First-principles data

Bi2HgAgBa3K (space group Pmm2), (112) surface | r²SCAN+rVV10 | surface energy γ 0.5 J/m^2
BeSiO3 (space group Ibam), (010) surface | r2SCAN | surface energy γ 1.6 J/m^2
FeSbO2F2 (space group C2/c), (110) surface | r²SCAN+U | surface energy γ 0.7 J/m^2
Ti2AuGdO6 (space group Pmc2_1), (210) surface | r2SCAN | surface energy γ 0.7 J/m^2
SnTe2 (space group P-3m1), (01-12) surface | r²SCAN+rVV10 | surface energy γ 0.2 J/m^2
AlMnGe (space group Imm2), (310) surface | r2SCAN | surface energy γ 1.1 J/m^2
MgBiY4Se4 (space group I4/m), (100) surface | r²SCAN+rVV10 | surface energy γ 0.8 J/m^2
PdRhP (space group F-43m), (110) surface | PBEsol | surface energy γ 1.3 J/m^2
Zn2BaSb2 (space group Pnma), (010) surface | r²SCAN+rVV10 | surface energy γ 0.7 J/m^2
Zr4O5N2 (space group I4cm), (111) surface | r2SCAN | surface energy γ 1.2 J/m^2
Ag3Au3Ge10P12 (space group R3m), (11-20) surface | r²SCAN+rVV10 | surface energy γ 1.1 J/m^2
Cs3AsTe4 (space group Pnma), (101) surface | r²SCAN+rVV10 | surface energy γ 0.3 J/m^2
InRu5Sc4 (space group R-3m), (01-15) surface | r2SCAN | surface energy γ 1.8 J/m^2
In2Zn4As3I5 (space group Cmm2), (113) surface | r²SCAN+rVV10 | surface energy γ 0.4 J/m^2
RhAl5Te3O18 (space group Cmm2), (130) surface | r2SCAN | surface energy γ 1.7 J/m^2
IrRhY2Te2 (space group I-42d), (103) surface | r²SCAN+rVV10 | surface energy γ 1.3 J/m^2
NiCo3Fe8 (space group P4/mmm), (113) surface | r2SCAN | surface energy γ 2.6 J/m^2
Tc2VTa (space group Fm-3m), (111) surface | r2SCAN | surface energy γ 3.4 J/m^2
PtMo2 (space group Cmcm), (010) surface | r2SCAN | surface energy γ 2.3 J/m^2
AuCuZr2Hf2 (space group Cmmm), (001) surface | r2SCAN | surface energy γ 2.0 J/m^2
Al3CuSiAs4Se (space group P1), (1-30) surface | r2SCAN | surface energy γ 0.8 J/m^2
Hf2LuCs3Ge3TeO16 (space group Cm), (110) surface | r2SCAN (remark: may be polar) | surface energy γ 0.8 J/m^2
GeTa8TeO25 (space group I-4), (101) surface | r2SCAN | surface energy γ 1.1 J/m^2
Nb4CAs3 (space group P6_3/mmc), (10-13) surface | r2SCAN | surface energy γ 2.1 J/m^2
TiLi2Se3 (space group C2/m), (021) surface | r²SCAN+rVV10 | surface energy γ 0.5 J/m^2
GaInTe5 (space group I-4), (100) surface | r2SCAN | surface energy γ 0.2 J/m^2
Ru2LaSrO6 (space group Pmn2_1), (110) surface | r2SCAN | surface energy γ 1.5 J/m^2
PbCoNb (space group F-43m), (110) surface, no spin | r2SCAN | surface energy γ 1.9 J/m^2
orthorhombic SnZnN2 (space group Pna2_1), (110) surface | r2SCAN (remark: may be polar) | surface energy γ 1.6 J/m^2
Ra3Sn (space group Pnma), (111) surface | r2SCAN | surface energy γ 0.3 J/m^2
Ti2Bi2O7 (space group P3_2), (11-20) surface | r2SCAN | surface energy γ 0.8 J/m^2
LaFe3IrSb12 (space group R-3), (10-11) surface, no spin | r2SCAN (remark: may be polar) | surface energy γ 1.1 J/m^2